First-principles data

hexagonal Mn<sub>3</sub>Zn<sub>2</sub>O<sub>8</sub> [P6<sub>3</sub>mc], neutral O vacancy defect (next to 3 Mn), periodic cell with 26 atoms | PBE | mean outward shift of the defect site's first shell of neighbours 0.002 Å | largest shift of a host atom 0.045 Å
trigonal ordered Cd<sub>0.5</sub>Zn<sub>0.5</sub>Te [P3m1] | PET-OMAD-S (machine-learned potential) | energy of formation -0.4 eV per atom
orthorhombic BiLiSeTe [Pmn2<sub>1</sub>], (100) slab, film 6.7 angstroms in thickness | rev-vdW-DF2 | electron affinity 4.4 eV
rhombohedral cadmium chloride [R-3m], 2D form, thickness 1 layer | PBEsol+D3 | electron affinity 3.7 eV